First-principles data

a-Ga-Zn-O (cation ratio Ga:Zn = 1:1), O atom (bonded to 3 Ga; 3.00 Å from the defect) at an O vacancy (charge 0; the missing O was bonded to 2 Ga and 1 Zn; nearest metals Ga at 1.5 Å, Ga at 1.6 Å, Zn at 2.3 Å, Zn at 3.3 Å and Ga at 3.6 Å) by LAK on r²SCAN geometries (remark: such values missed their lab check; a learned potential made the glass) => oxygen-17 quadrupolar coupling C_Q 5.49 MHz
Y-substituted InSb (F-43m, 3.12% Y occupancy on the In site, 4.5×10²⁰ cm⁻³), periodic dopant array, charge state q = 0, cell fixed to the undoped r2SCAN+rVV10 lattice, no SOC by r²SCAN (remark: not checked against measurements) => number of free carriers per dopant atom in the host bands 0.00
monoclinic HfO2 (space group P2_1/c, No. 14), defect pair of Hf-site Sc and Hf-site Mg, global-minimum configuration found for each charge state by r²SCAN (remark: the pair may not be bound; its two charges lie on unlike sites or axes; not checked against measurements) => E(-/3-) - E_VBM 0.79 eV, dε(-1/-3)/dP, referenced to the VBM 13 meV/GPa, pressure coefficient of EC − ε(-1/-3) -7 meV/GPa
α-quartz GeO2 (space group P3121), Mg on Ge's site, charge -1, spin 1/2, about C2 symmetry, nucleus: Ge with 4 O at 1.74 to 1.75 Å, 3.74 Å from the atom with the most spin, mean of 2 alike by PBEsol on HSE06 geometries => germanium-73 quadrupole coupling constant (QCC) 8.81 MHz, Voronoi spin population of the atom 0.000 electrons